First-principles data

amorphous In-Zn oxide (In:Zn = 5:1), In atom (bonded to 5 O; 3.28 Å from the defect) at an O vacancy holding two H (charge 0; as two H on metals; the missing O was bonded to 3 In; nearest metals In at 2.0 Å, In at 2.1 Å, In at 2.3 Å, In at 2.8 Å and In at 3.3 Å) by HSE06 on r2SCAN geometries (remark: such values missed their lab check, which had only other elements; a learned potential made the glass) → C_Q(¹¹⁵In) 181 MHz
InGaZnO4 in a low-density amorphous state at 4.75 g/cm³, In atom (bonded to 5 O and 1 H; to 6 O without the defect; 1.94 Å from the defect) at an O vacancy holding two H (charge +2; as one H on metal and a hydroxyl; the missing O was bonded to 1 In and 3 Zn; nearest metals Zn at 1.9 Å, In at 1.9 Å, Zn at 2.0 Å, Zn at 3.1 Å and Zn at 3.2 Å) by LAK on r2SCAN geometries (remark: such values missed their lab check, which had only other elements; a learned potential made the glass) → C_Q(¹¹⁵In) 82 MHz
amorphous 5:1:3 indium-gallium-zinc oxide, In atom (bonded to 6 O at 2.15 to 2.26 Å), pristine, quenched model 1 by HSE06 on r2SCAN geometries (remark: such values missed their lab check, which had only other elements; a learned potential made the glass) → C_Q(¹¹⁵In) -103 MHz
a-In-Zn-O (cation ratio In:Zn = 1:1), In atom (bonded to 5 O; 3.88 Å from the defect) at interstitial H (charge -1; as H on metal; nearest metals Zn at 1.7 Å, Zn at 1.8 Å, In at 2.2 Å, Zn at 3.3 Å and Zn at 3.3 Å) by LAK on r2SCAN geometries (remark: such values missed their lab check, which had only other elements; a learned potential made the glass; usually not the lowest form at this charge; includes a lasting rearrangement of the glass; the sign means little, as η is near 1) → C_Q(¹¹⁵In) -101 MHz
amorphous In-Ga-Zn oxide (In:Ga:Zn = 1:2:1), In atom (bonded to 6 O at 2.08 to 2.48 Å), defect-free, quenched sample 4 by HSE06 on r2SCAN geometries (remark: such values missed their lab check, which had only other elements; a learned potential made the glass) → C_Q(¹¹⁵In) 225 MHz
amorphous 2:1:3 indium-gallium-zinc oxide, In atom (bonded to 6 O at 2.06 to 2.38 Å), pristine, quenched model 2 by LAK on r2SCAN geometries (remark: such values missed their lab check, which had only other elements; a learned potential made the glass; the sign means little, as η is near 1) → C_Q(¹¹⁵In) -291 MHz
amorphous-phase In2O3, In atom (bonded to 5 O at 2.06 to 2.28 Å) (the lower in coupling of 2 such), pristine, quenched model 4 by LAK on r2SCAN geometries (remark: such values missed their lab check, which had only other elements; a learned potential made the glass) → C_Q(¹¹⁵In) -92 MHz
amorphous 10:1:1 indium-gallium-zinc oxide, In atom (bonded to 5 O; 2.97 Å from the defect) at an O vacancy holding two H (charge 0; as two H on metals; the missing O was bonded to 4 In; nearest metals In at 2.1 Å, In at 2.2 Å, In at 2.3 Å, In at 2.3 Å and In at 3.4 Å) by HSE06 on r2SCAN geometries (remark: such values missed their lab check, which had only other elements; a learned potential made the glass) → C_Q(¹¹⁵In) 185 MHz
amorphous 3:1:2 indium-gallium-zinc oxide, In atom (bonded to 5 O; 2.74 Å from the defect) at interstitial H (charge -1; as a hydroxyl; nearest metals Ga at 2.3 Å, In at 2.7 Å, In at 2.7 Å, Zn at 3.1 Å and In at 3.2 Å) by DFT-r2SCAN (remark: such values missed their lab check, which had only other elements; a learned potential made the glass; metals trap two of the electrons, and in HSE06 such forms are almost never as stable as charge +1; includes a lasting rearrangement of the glass) → C_Q(¹¹⁵In) -192 MHz, η_Q 0.85
amorphous 3:1:1 indium-gallium-zinc oxide, In atom (neighbours O at 2.06, 2.08, 2.14, 2.18 and 2.28 Å; nearest metal In at 3.22 Å; 2.65 Å from the defect) at interstitial H (charge +1; as a hydroxyl; nearest metals Ga at 2.5 Å, Zn at 2.6 Å, In at 2.7 Å, In at 2.9 Å and In at 3.1 Å) by HSE06 on r2SCAN geometries (remark: such values missed their lab check, which had only other elements; a learned potential made the glass) → C_Q(¹¹⁵In) -301 MHz, η_Q 0.41
amorphous In-Ga-Zn oxide (In:Ga:Zn = 4:2:3), In atom (bonded to 6 O and 1 H; to 6 O without the defect; 2.30 Å from the defect) at an O vacancy holding one H (charge -1; as H on metal; the missing O was bonded to 3 In; nearest metals In at 1.7 Å, In at 2.1 Å, In at 2.3 Å, Ga at 3.0 Å and Zn at 3.1 Å) by HSE06 on r2SCAN geometries (remark: such values missed their lab check, which had only other elements; a learned potential made the glass; it may ionize in a larger cell; metals trap two of the electrons, and in HSE06 such forms are almost never as stable as charge +1) → C_Q(¹¹⁵In) -207 MHz
amorphous In-Ga-Zn oxide (In:Ga:Zn = 2:2:1), In atom (bonded to 4 O; 2.84 Å from the defect) at interstitial H (charge +1; as a hydroxyl; nearest metals Ga at 2.5 Å, Zn at 2.6 Å, In at 2.8 Å, In at 2.8 Å and In at 3.0 Å) by LAK on r2SCAN geometries (remark: such values missed their lab check, which had only other elements; a learned potential made the glass) → C_Q(¹¹⁵In) 218 MHz